First-principles data

hybrid DFT (HSE06) predicts that monoclinic YbReSi2O7 in C2 has a calculated minimum direct band gap of 0.87 eV.

hybrid DFT (HSE06) predicts that La2ZnIrO6 in P21/c has a calculated minimum direct band gap of 1.45 eV.

hybrid DFT (HSE06) gives Rb3ThF7 in Cm a calculated minimum direct band gap of 8.03 eV, a calculated SOC-corrected band gap of 7.72 eV and a calculated minimum direct band gap with spin-orbit coupling of 7.76 eV.

hybrid DFT (HSE06) gives monoclinic GeSeS in P21/c a calculated minimum direct band gap of 2.94 eV and a calculated SOC-corrected band gap of 2.59 eV.

hybrid DFT (HSE06) gives C6H12CoN8O8 in P-1 a calculated minimum direct band gap of 3.80 eV.

hybrid DFT (HSE06) predicts that triclinic RbAuSiH6 in P1 has a calculated minimum direct band gap of 4.94 eV, a calculated SOC-corrected band gap of 4.73 eV and a calculated minimum direct band gap with spin-orbit coupling of 4.81 eV.

hybrid DFT (HSE06) predicts that triclinic C24H30Cl2N2O6 in P-1 has a calculated minimum direct band gap of 4.75 eV and a calculated SOC-corrected band gap of 4.71 eV.

hybrid DFT (HSE06) gives trigonal GdCoTeO6 in P-31c a calculated minimum direct band gap of 4.60 eV and a calculated SOC-corrected band gap of 4.58 eV.

hybrid DFT (HSE06) predicts that monoclinic Rb2AcPuS4 in P2/m has a calculated minimum direct band gap of 2.48 eV.

hybrid DFT (HSE06) predicts that monoclinic RhSBr in C2/m has a calculated minimum direct band gap of 1.87 eV and a calculated SOC-corrected band gap of 1.81 eV.

hybrid DFT (HSE06) predicts that rhombohedral Sr2GeI6 in R-3m has a calculated minimum direct band gap of 2.83 eV, a calculated SOC-corrected band gap of 2.27 eV and a calculated minimum direct band gap with spin-orbit coupling of 2.57 eV.

r2SCAN+rVV10 gives orthorhombic C22H26O6S in Amm2 a calculated minimum direct band gap of 3.26 eV.

hybrid DFT (HSE06) gives tetragonal K10O3I4 in I4/mmm a calculated minimum direct band gap of 2.43 eV, a calculated SOC-corrected band gap of 2.41 eV and a calculated minimum direct band gap with spin-orbit coupling of 2.41 eV.

hybrid DFT (HSE06) predicts that NaTlBe2F6 in C2/c has a calculated minimum direct band gap of 6.79 eV, a calculated SOC-corrected band gap of 6.26 eV and a calculated minimum direct band gap with spin-orbit coupling of 6.51 eV.

hybrid DFT (HSE06) gives C7H9Cl3GaN in P-1 a calculated minimum direct band gap of 4.78 eV and a calculated SOC-corrected band gap of 4.78 eV.

r2SCAN+rVV10 predicts that C5H9N2O4P in P21 has a calculated minimum direct band gap of 3.30 eV.

hybrid DFT (HSE06) predicts that monoclinic Na2HfGeTe4 in P2/m has a calculated minimum direct band gap of 0.85 eV, a calculated SOC-corrected band gap of 0.66 eV and a calculated minimum direct band gap with spin-orbit coupling of 0.77 eV.

hybrid DFT (HSE06) predicts that BaAg2Pa2S7 in I4/mmm has a calculated minimum direct band gap of 1.23 eV, a calculated SOC-corrected band gap of 0.84 eV and a calculated minimum direct band gap with spin-orbit coupling of 1.00 eV.

DFT (r2SCAN) predicts that RuTeSe in P21/c has a calculated minimum direct band gap of 1.08 eV and a calculated SOC-corrected band gap of 0.68 eV.

hybrid DFT (HSE06) gives monoclinic AcCoNbO6 in C2 a calculated minimum direct band gap of 3.16 eV and a calculated SOC-corrected band gap of 3.04 eV.

hybrid DFT (HSE06) gives CsRbCoCl4 in P21/m a calculated minimum direct band gap of 4.70 eV.

hybrid DFT (HSE06) predicts that CeScS3 in Pnma has a calculated minimum direct band gap of 2.82 eV.

hybrid DFT (HSE06) predicts that HgZrF6 in Fm-3m has a calculated minimum direct band gap of 6.57 eV, a calculated SOC-corrected band gap of 5.85 eV and a calculated minimum direct band gap with spin-orbit coupling of 6.39 eV.

hybrid DFT (HSE06) predicts that triclinic C8H9NO9Zn in P-1 has a calculated minimum direct band gap of 3.70 eV and a calculated SOC-corrected band gap of 3.68 eV.